Computed values

Crystal & Symmetry & Functional & Remark & Result \\
\hline
orthorhombic HfPSe & Immm & HSE & - & V/N 18.7 Å^3/atom \\
YHf2B6 & P6/mmm & PET-OMAD-S (machine-learned potential) & without LO-TO splitting & highest optical phonon frequency at Γ 775 cm⁻¹ \\
rhombohedral Ba$_2$Mg$_3$Si & R-3m & HSE & - & B$_0$ 30 GPa \\
tetragonal Ir$_4$CuAl$_3$ & P4/mmm & r²SCAN & - & ab-plane electron-phonon resistivity at 300 K 5.792 μΩ-cm; c-axis electron-phonon resistivity at 300 K 12.77 μΩ-cm; electron-phonon coupling strength λ 0.248; electronic mean free path at T = 300 K 30.99 nm \\